Task: estimate the r2SCAN result for a Ga atom (bonded to 4 O; 3.28 Å from the defect) at interstitial H (charge +1; as a hydroxyl; nearest metals In at 2.6 Å, Zn at 2.7 Å, Zn at 2.7 Å, Zn at 2.7 Å and Ga at 3.3 Å) in low-density amorphous InGaZnO₄ (5.24 g/cm³) (remark: not checked against measurements; a learned potential made the glass; without the cell's charged background, about 0.2 eV higher per unit of positive charge; with the core hole its sign may differ).
Answer: initial-state Ga 1s binding-energy shift (relative to its element's mean in the defect-free film) 0.18 eV and initial-state Ga 1s binding-energy shift (relative to the same atom without the defect) 0.21 eV

Task: estimate the r2SCAN result for a Ga atom (bonded to 5 O; 1.92 Å from the defect) at an O vacancy (charge +2; the missing O was bonded to 3 Ga; nearest metals Ga at 1.9 Å, Ga at 2.1 Å, Ga at 2.3 Å, Ga at 3.0 Å and Ga at 3.1 Å) in amorphous Ga2O3 (remark: not checked against measurements; a learned potential made the glass; includes a lasting rearrangement of the glass; without the cell's charged background, about 0.2 eV higher per unit of positive charge; with the core hole its sign may differ).
Answer: initial-state Ga 1s binding-energy shift (relative to its element's mean in the defect-free film) 0.34 eV and initial-state Ga 1s binding-energy shift (relative to the same atom without the defect) -0.14 eV